Simulation summary

When Ba1 Cl1 O2 Sb1 in #63 is calculated with DFT (r2SCAN), the larger of the average electron and hole effective masses is 3.16 m_0 and the ratio of the larger to the smaller of the average electron and hole effective masses is 3.49. We ran r2SCAN, for the best-conducting or the mean polarisation on KTl2Bi in Fm-3m (remark: above a zero of ε1 at 0.37 eV that is too damped to count) and found that its lowest plasmon excitation energy (polarization-averaged or polarized along the best-conducting direction) is 10.96 eV.